{"compound": "NbN", "space_group": "Fm-3m", "method": "PBE", "N(E) within ~0.2 eV of E_F [states/eV per atom]": 0.525}